Simulation summary

tetragonal Al<sub>5</sub>Co (I4/mcm, No. 140) by OFR2 -> electronic density of states near the Fermi level (within about 0.4 eV) 0.316 states/eV per atom
Pt4PdNi3Ge8 (Cm) by r2SCAN+rVV10 -> electronic density of states near the Fermi level (within about 0.4 eV) 0.282 states/eV per atom
Ta3WC3 (R3m), neutral Ta vacancy (site 2 of 3), 28-atom cell by PBEsol -> electronic density of states near the Fermi level (within about 0.4 eV) 0.387 states/eV per atom
monoclinic NiPt<sub>7</sub>Si<sub>8</sub> (Pm, No. 6), Au on the Pt site (site 7 of 7), 1-in-14 replacement by MS0 -> electronic density of states near the Fermi level (within about 0.4 eV) 0.277 states/eV per atom